First-principles data

Y2SbTe in Fd-3m by OFR2 (remark: doubtful: it includes the strain energy of another functional's geometry) => energy relative to the R-3m order -0.114 meV/atom
rhombohedral HfTi$_2$Cr$_2$N$_5$ in No. 160, R3m ordering, 10% unlike pairs by MACE-MPA-0 (machine-learned potential) (remark: not the ground state) => energy relative to the R-3m order 10.10 meV/atom
Pb4STe3 in R-3m, R3m order with 12% unlike pairs by HSE06 (remark: doubtful: it includes the strain energy of another functional's geometry) => energy relative to the R-3m order 0.133 meV/atom
tetragonal TiAg in No. 123 by RPA@PBEsol (remark: doubtful: it includes the strain energy of another functional's geometry) => energy relative to the R-3m order -69.03 meV/atom
tetragonal La$_2$PAs in No. 123 by PET-OMat-S (machine-learned potential) => energy relative to the R-3m order 5.658 meV/atom
rhombohedral CdSn$_3$Se$_4$ in No. 166, R3m ordering, 12% unlike pairs by PBEsol => energy relative to the R-3m order -6.567 meV/atom
rhombohedral CaHfN$_2$ in No. 166, P2/m configuration by r2SCANh (remark: doubtful: it includes the strain energy of another functional's geometry) => energy relative to the R-3m order 0.005 meV/atom
monoclinic Zr$_3$TaSe$_8$ in No. 12 by OFR2 (remark: doubtful: it includes the strain energy of another functional's geometry) => energy relative to the R-3m order 0.073 meV/atom
tetragonal Sr$_2$BiI in No. 123, P2/m ordering, 67% unlike pairs by WC (remark: doubtful: it includes the strain energy of another functional's geometry) => energy relative to the R-3m order 46.81 meV/atom
monoclinic Ba$_2$Ir$_3$Pt in No. 15 by r2SCAN (remark: doubtful) => energy relative to the R-3m order 0.791 meV/atom